When rhombohedral Al2O3(01-12) on HfO2(001) [Pbca] is calculated with r2SCAN+rVV10, the W_sep is 3.09 J/m^2, the shortest interatomic distance across the interface is 1.77 Å and the interfacial dipole shift is -1.19 eV.

We ran r2SCAN+rVV10 on Mo2N(101) (anti-anatase type) with a TiN(001) overlayer and found that its W_sep is 3.00 J/m^2, its min(W_sep, 2γ_metal) is 3.00 J/m^2 and its separation between the metal and substrate slabs is 1.94 Å.

We ran HSE06 + spin-orbit coupling on GaAs0.625P0.375/Al0.875Ga0.125P on GaAs(001) and found that its CBM of Al0.875Ga0.125P relative to GaAs0.625P0.375 is -0.460 eV, its VBM of GaAs0.625P0.375 relative to Al0.875Ga0.125P is 0.714 eV, its calculated bandgap of GaAs0.625P0.375 is 1.605 eV and its calculated bandgap of Al0.875Ga0.125P is 1.860 eV.

When hexagonal Cr2AlC(10-10) on orthorhombic BaPdS2(110) is calculated with r2SCAN+rVV10, the shortest interatomic distance across the interface is 2.31 Å and the interfacial dipole shift is 1.52 eV.

We ran r²SCAN on 4H-SiC(000-1) with a CaGe overlayer and found that its interfacial energy γ is 1.82 J/m^2.

We ran r2SCAN+rVV10 on Fd-3m HfW2(100) on C2/c Bi2Ti4O11(100) and found that its shortest interatomic distance across the interface is 1.88 Å and its interfacial dipole shift is 0.13 eV.

When GaAs0.75Sb0.25/Al0.625Ga0.375As0.75Sb0.25 on GaAs(001) is calculated with HSE06 + spin-orbit coupling, the CBM of Al0.625Ga0.375As0.75Sb0.25 relative to GaAs0.75Sb0.25 is 0.193 eV, the VBM of GaAs0.75Sb0.25 relative to Al0.625Ga0.375As0.75Sb0.25 is 0.285 eV, the calculated bandgap of GaAs0.75Sb0.25 is 0.941 eV and the calculated bandgap of Al0.625Ga0.375As0.75Sb0.25 is 1.420 eV.

We ran r2SCAN with HSE06 band edges on GaP(001) with a ScCu overlayer (remark: this method failed its lab check) and found that its Schottky barrier to the conduction band is 0.82 eV and its Schottky barrier to the valence band is 1.41 eV.